Simulation summary

Calculations on a H–vacancy defect pair (Hᵢ–Va_{N}) in wurtzite aluminum nitride [P6₃mc] (charge +1, spin 1/2, about C1 symmetry, nucleus: Al with 1 H at 1.76 Å and 3 N at 1.84 to 1.88 Å, 3.37 Å from the atom with the most spin) with HSE06 (remark: this charge is never the stable one; the isotropic part lacks core polarization) yield a principal ²⁷Al hyperfine value (smallest in size) of 18.3 MHz, a principal ²⁷Al hyperfine value (middle in size) of 18.3 MHz and a principal ²⁷Al hyperfine value (largest in size) of 25.8 MHz.
With r²SCAN, we obtain for substitutional Ir on the Al site at the Σ3 (112)[11̄0] symmetric tilt grain boundary of CsCl-type IrAl (substituting on the most open Al site, one antisite atom per 0.88 nm²) (remark: not checked against measurements) a segregation energy from a substitutional site in bulk IrAl (negative if bound) of -0.40 eV.
With r2SCAN+rVV10 + harmonic transition-state theory on rescaled r2SCAN geometries and vibrations, we obtain for migration of the C interstitial in titanium [P6₃/mmc] (in the slowest direction, along [001]) (remark: the same calculation in r2SCAN missed its lab check on diffusivities) a log10 of the diffusivity in m²/s (100 °C) of -34.6, a log10 of the diffusivity in m²/s (400 °C) of -21.8, a log10 of the diffusivity in m²/s (800 °C) of -15.8, an activation energy of diffusion (Arrhenius slope at 400 °C) of 2.13 eV and a log10 of the diffusion prefactor D0 in m²/s (400 °C) of -5.8.
Calculations on the dissociation of adsorbed CH₂CHCCH into adsorbed CHCHCCH and H on Ni/Si-terminated NiSi(010) (b < a < c setting) with harmonic transition-state theory on rev-vdW-DF2 (remark: this method missed its lab check on barriers) yield a log10 of the forward rate constant in s⁻¹ (200 °C) of 4.3, a log10 of the forward rate constant in s⁻¹ (300 °C) of 5.9, a log10 of the forward rate constant in s⁻¹ (400 °C) of 7.0, a log10 of the backward rate constant in s⁻¹ (300 °C, per site at unit coverages) of 5.9 and a log10 of the reaction probability per collision from the gas (300 °C) of 0.0.
With RPBE//rev-vdW-DF2, we obtain for CH₂C(C)CH/Ru(101̄1) (remark: the same calculation in rev-vdW-DF2 missed its lab check) a formation energy (against CH4(g) and H2(g)) of 4.76 eV.
With optB88-vdW//rev-vdW-DF2, we obtain for SiH₄/Mo(110) (remark: the same calculation in rev-vdW-DF2 missed its lab check on binding energies; some starts fell apart, so it may be short-lived) a harmonic free energy of adsorption at 10 Pa (200 °C) of -1.17 eV, a harmonic free energy of adsorption at 10 Pa (300 °C) of -0.93 eV and a harmonic free energy of adsorption at 10 Pa (400 °C) of -0.70 eV.
With PBEsol on HSE06 geometries, we obtain for a vacancy–Mg defect pair (Va_{O}–Mg_{Hf}) in monoclinic hafnia [P2₁/c] (charge -1, spin 1/2, on the O site with 3 Hf at a mean 2.08 Å, about C1 symmetry, nucleus: Hf with 7 O at 2.05 to 2.25 Å, 3.38 Å from the atom with the most spin) (remark: hardly checked against measurements for such a metal; the orbital term is left out, and may be large; the isotropic part lacks core polarization) an isotropic ¹⁷⁷Hf hyperfine coupling a of 21.7 MHz and an axial ¹⁷⁷Hf hyperfine coupling b (A∥ = a + 2b) of 0.46 MHz.
Calculations on substitutional Al at the Zr site 4.6 Å below the Si-terminated ZrSi₂(021) surface (axes c < a < b) with RPBE on rescaled rev-vdW-DF2 geometries (remark: the same calculation in rev-vdW-DF2 missed its lab check on pure metals; metastable, as a structure with a displaced host atom lies lower) yield a substitution energy (Al taken from solid Al, Zr returned to solid Zr) of 3.72 eV.
With optB88-vdW//rev-vdW-DF2, we obtain for the decomposition of surface-bound CH₃OH to surface-bound CH₃O and hydrogen adatom on Co(0001) (remark: not checked against measurements) a reaction energy (each species adsorbed separately) of -0.78 eV.
With r2SCAN ΔSCF on r2SCAN+rVV10 geometries, we obtain for a C atom (in C2H4; bonded to 2 H and C, and to Si of the surface) of reacted C2H4 (inserted into a surface Si-N bond) on a-Si₃N₄ with 4.3 NH₂/nm² and 4.3 NH/nm² (coverage 0.86 per nm²) (remark: its lab check passed, but had no case like this; one small patch, and a learned potential made the glass; the surface is metastable, as it has a lower form; other products may be lower) a core-level C 1s binding energy (from the vacuum level of the adsorbate-free surface, calibrated to one measured line) of 287.92 eV.
With PBEsol, we obtain for the band of the antisymmetric deformation of CH3 bonded to O (6 modes per cell) at the reacting site after the step O-H* + Hf(OMe)4 → O-Hf(OMe)3* + MeOH on hydroxylated (101) face of α-cristobalite SiO₂ with 4.9 OH nm⁻² present as single silanols (1.6 nm² cell) (remark: such values missed their lab check in r2SCAN+rVV10; the product may have lower forms) a harmonic wavenumber (intensity-weighted mean) of 1423 cm-1.
With r2SCAN ΔSCF, we obtain for an O atom (of a hydroxyl; neighbours Ga at 1.88 Å (which has 4 O), In at 2.36 Å (5 O); H at 0.993 Å; 0.99 Å from the defect) at an O vacancy holding two H (charge +2; as one H on metal and a hydroxyl; the missing O was bonded to 3 In and 1 Ga; nearest metals Ga at 1.7 Å, In at 2.3 Å, In at 2.6 Å, In at 2.9 Å and In at 3.3 Å) in amorphous In-Ga-Zn-O (In:Ga:Zn = 3:1:1) (remark: a learned potential made the glass; without the cell's charged background, about 0.2 eV higher per unit of positive charge) a core-level O 1s binding-energy shift (relative to its element's mean in the defect-free film) of 1.45 eV.
With HSE06, we obtain for a vacancy of In in bixbyite In2O3 [Ia-3] (charge +1, spin 1, on the In site with 6 O at a mean 2.19 Å, about C1 symmetry, nucleus: In with 6 O at 2.11 to 2.23 Å, 2.18 Å from the atom with the most spin) (remark: a lower, rearranged state exists; the state is in doubt; the isotropic part lacks core polarization) an isotropic ¹¹⁵In hyperfine coupling a of -42.3 MHz and an axial ¹¹⁵In hyperfine coupling b (A∥ = a + 2b) of -0.97 MHz.
With HSE06 on r2SCAN geometries, we obtain for an O atom (bonded to 4 Zn; 3.85 Å from the defect) at interstitial H (charge +1; as a hydroxyl; nearest metals Zn at 2.3 Å, In at 2.7 Å, Zn at 2.7 Å, Zn at 2.8 Å and In at 2.8 Å) in amorphous In-Zn mixed oxide with a molar In-to-Zn ratio of 1:3 (remark: such values missed their lab check; a learned potential made the glass; the sign means little, as η is near 1) a quadrupole coupling C_Q of ¹⁷O of 2.12 MHz.
With r2SCAN + transition-state theory with r2SCAN vibrations, we obtain for Si_Hf-V_Hf pair in hafnium disilicide [Cmcm] (remark: this method missed its lab check on diffusion in compounds; a lower path may exist) a log10 of the defect's own diffusion coefficient in cm²/s at 300 °C (along a) of -31.2.
Calculations on a H–Fe defect pair (Hᵢ–Feᵢ) in diamond cubic silicon [Fd3̄m] (charge 0, spin 3/2, about Cs symmetry, nucleus: Fe with 9 Si at 2.39 to 2.88 Å, part of the defect and with the most spin) with HSE06 yield a net spin on the atom (in its Voronoi cell) of 2.777 electrons, a net s spin on the atom (in its PAW sphere) of 0.017 electrons, a net p spin on the atom (in its PAW sphere) of 0.018 electrons and a net d spin on the atom (in its PAW sphere) of 2.704 electrons.
Calculations on BTO [P4mm] (tetragonal perovskite structure, in shear on (010) along [100], other stresses relaxed) with r²SCAN (remark: this method missed its lab check; in r2SCAN the structure is unstable, or nearly so, even before it's strained; earlier instabilities weren't tested; the crystal gives way abruptly) yield an ideal shear strength (first peak of the true stress) of 25.8 GPa.
With HSE06 ΔSCF on r2SCAN+rVV10 geometries, we obtain for a surface Zr atom (bonded to 5 O, and to F of the adsorbate; 1.0 Å below the adsorbate-free surface's top heavy atom) beside reacted NF3 (split into NO (with O from the slab, with no bond to the surface) and 3 × F (on Zr)) on clean m-ZrO₂(1̄11) (coverage 0.75 per nm²) (remark: its lab check passed, but had no case like this; its calibration, in a metal, may not carry over; other products may be lower; less sure for a transition metal in a compound) a core-level Zr 3d5/2 binding energy (from the vacuum level of the adsorbate-free surface, calibrated to one measured line) of 187.20 eV.
Calculations on the gas-phase dissociative ionization e⁻ + Rh(C5Me5)(CO)2 → Rh(CO)2 + C5Me5⁺ + 2 e⁻ with ωB97M-V//ωB97X-D3(BJ) (remark: not checked against measurements) yield a thermochemical threshold energy at 0 K of 10.50 eV.
Calculations on gaseous Cu(acac)(OH2) (name: (acetylacetonato)(aqua)copper) with B2GP-PLYP-D3(BJ)//ωB97X-D3(BJ) (remark: not checked against measurements) yield an adiabatic electron affinity (the anion is in loosely held pieces) of 0.07 eV and an anion vertical detachment energy (the anion is in loosely held pieces) of 1.19 eV.
With LDA, we obtain for wurtzite Al₀.₈₃Sc₀.₁₇N alloyed with Y at 4.17% of the cation sites (stress-free, one quasi-random Al38Sc8Y2N48 cell) (remark: not checked against measurements) a lattice constant a of 3.190 Å and a lattice constant c of 4.984 Å.
With r²SCAN, we obtain for an In atom (neighbours O at 2.01, 2.08, 2.19, 2.22 and 2.40 Å; nearest metal In at 3.11 Å; 6.75 Å from the defect) at an O vacancy (charge +1; the missing O was bonded to 2 In and 2 Zn; nearest metals In at 1.7 Å, In at 2.1 Å, Zn at 2.4 Å, Zn at 2.7 Å and Zn at 2.9 Å) in amorphous In-Ga-Zn oxide (In:Ga:Zn = 5:1:6) (remark: not checked against measurements; a learned potential made the glass; it may ionize in a larger cell; this method's Ga and In couplings were 30 to 70% too small in two measured radicals; the isotropic part lacks core polarization; this form is never the stable one in HSE06) an isotropic ¹¹⁵In hyperfine coupling of 44.5 MHz, a principal ¹¹⁵In hyperfine value (smallest in size) of 44.0 MHz, a principal ¹¹⁵In hyperfine value (middle in size) of 44.2 MHz and a principal ¹¹⁵In hyperfine value (largest in size) of 45.3 MHz.
Calculations on the reaction [C4H9S]* + Zr(NMe2)4 → NMe2* + [C4H9S]Zr(NMe2)3 (Zr(NMe2)4 = tetrakis(dimethylamido)zirconium) at a full inhibitor layer of butanethiol (bound by BuSH → C4H9S* + ½ H2; 6.1 per nm²), less one molecule per cell, on Cu(111) (clean surface) (1.48 nm² cell) with rev-vdW-DF2//r2SCAN+rVV10 (remark: not checked against measurements; a higher saddle may lie on the way; a surface atom is drawn up, over an unknown barrier; an inhibitor lifts off the surface, over an unknown barrier; from a constrained structure, not a true saddle; the true top may be higher) yield a transition-state energy (relative to the separated reactants) of 2.16 eV and an activation barrier (from the adsorbed state) of 2.70 eV.
Calculations on GaEt3 adsorbed on hydroxylated anatase TiO2(001), with 4.7 terminal OH per nm² (coverage 0.78 per nm², intact) with r2SCAN+rVV10 (remark: not checked against measurements; the real surface's reconstruction is left out) yield an adsorption energy (negative if bound) of -1.04 eV.
Calculations on a free pair of neutral strontium and gold atoms (lowest electronic state found, classical scattering by the repulsive part of the potential, Au striking Sr at rest, by laboratory energy) with scalar-relativistic r2SCAN (remark: not checked against measurements) yield a nuclear stopping cross section (at 325 eV) of 717 eV Å², a nuclear stopping cross section (at 974 eV) of 1410 eV Å², a nuclear stopping cross section (at 3248 eV) of 2720 eV Å² and a nuclear stopping cross section (at 9744 eV) of 4480 eV Å².
Calculations on the reaction HfCp(NMe2)3 → C11H22HfN3* + H* (by C-H scission; HfCp(NMe2)3 = (cyclopentadienyl)tris(dimethylamido)hafnium) at a full inhibitor layer of methanesulfonic acid (bound by MeSO3H → CH3SO3* + ½ H2; 6.1 per nm²) on bare W(110) (1.48 nm² cell) with optB88-vdW//r2SCAN+rVV10 (remark: not checked against measurements; a product has no bond to the surface, and might desorb; includes a rearrangement of the surface; the inhibitors move aside, over an unknown barrier) yield a reaction energy (from the separated reactants to the adsorbed products) of -0.43 eV.
Calculations on gaseous CuF2⁺ (triplet, cation of: copper difluoride) with PBE0-D3(BJ)//ωB97X-D3(BJ) (remark: the singlet is spin-contaminated, so the true gap is probably about twice this; a ground state's spin is unsure) yield an electronic energy of the singlet relative to the triplet of 0.30 eV.
With HSE06 (partly with r2SCAN force constants) + T-matrix and Boltzmann transport, we obtain for As replacing Al in alpha-aluminum oxide (charge +2, no free-carrier scattering, 1e20 defects/cm³, averaged over directions) (remark: the same calculation in r2SCAN missed its lab check on dopants that give free carriers; the defect's scattering is probably a little low) a lattice thermal conductivity at 200 K of 53.9 W/(m K), a lattice thermal conductivity at 400 K of 22.6 W/(m K) and a lattice thermal conductivity at 600 K of 15.0 W/(m K).
With r2SCAN+rVV10, we obtain for the Mo(110)/wz-Al₀.₆₇Sc₀.₃₃N(0001)/Mo(110) heterostructure under short-circuit conditions (8 cation planes thick, ordered alloy with zigzag chains of the rarer cation, bcc Mo strained to fit the film, abrupt single-domain model) (remark: the same calculation in HSE06 missed its lab check) an electron barrier (interface that the polarization points away from) of 1.06 eV, an electron barrier (interface that the polarization points toward) of 1.43 eV, a hole barrier (interface that the polarization points away from) of 2.29 eV and a hole barrier (interface that the polarization points toward) of 1.92 eV.
With HSE06, we obtain for HgK [P1̄] (r2SCAN structure, axes a < b < c) a product ρλ of resistivity and mean free path (constant mean free path, from the conductivity's mean over directions) of 41.0 ×10⁻¹⁶ Ω m².
With r2SCAN + T-matrix and Boltzmann transport, we obtain for Au replacing Mg in periclase (magnesium oxide) (charge -1, no free-carrier scattering) (remark: this method missed its lab check on dopants that give free carriers; the defect's scattering is probably a little low; may not be converged in the phonon mesh) a lattice thermal conductivity at 300 K (1e17 defects/cm³) of 53.7 W/(m K), a lattice thermal conductivity at 300 K (1e18 defects/cm³) of 53.4 W/(m K), a lattice thermal conductivity at 300 K (1e19 defects/cm³) of 50.6 W/(m K), a lattice thermal conductivity at 300 K (1e20 defects/cm³) of 36.4 W/(m K) and a lattice thermal conductivity at 300 K (1e21 defects/cm³) of 13.1 W/(m K).
With rev-vdW-DF2, we obtain for O substituting for one Ir atom 2.2 Å beneath the stepped Ir(211) surface (O relaxes off the site) (remark: metastable, as the impurity lies over 1 eV lower away from the site) a height of O above the clean surface's top atoms of -3.24 Å, a displacement of O from the lattice site of 1.06 Å, a distance from O to the nearest Ir of 2.01 Å, a Bader charge of O of -0.76 e and a largest displacement of a host atom of 0.18 Å.